DFT results

B2GP-PLYP-D3(BJ)//ωB97X-D3(BJ) run on gas-phase ion-pair formation e⁻ + ReO3Me → ReO2Me⁺ + O⁻ + e⁻ (remark: not checked against measurements) finished: thermochemical threshold energy at 0 K = 14.14 eV
r2SCAN run on non-crystalline In–Ga–Zn oxide with [In]:[Ga]:[Zn] = 2:1:3, O atom (bonded to 2 In, 1 Ga and 1 Zn; 2.85 Å from the defect) at an O vacancy holding two H (charge +2; as one H on metal and a hydroxyl; the missing O was bonded to 1 In and 3 Zn; nearest metals Zn at 1.7 Å, Zn at 2.2 Å, Zn at 2.2 Å, In at 2.5 Å and Zn at 3.0 Å) (remark: such values missed their lab check; a learned potential made the glass) finished: quadrupole coupling C_Q of ¹⁷O = 1.38 MHz, field-gradient asymmetry η = 0.86